DFT results

r2SCAN run on monoclinic Ca₃Al₂P₄ [#15] finished: largest phonon frequency in the Brillouin zone = 456 cm-1, highest zone-center longitudinal optical phonon frequency = 456 cm-1, phonon band centre = 236 cm-1, T_D derived from the average phonon frequency = 453 K, widest phononic band gap = 29 cm-1, vibrational zero-point energy = 43.9 meV atom⁻¹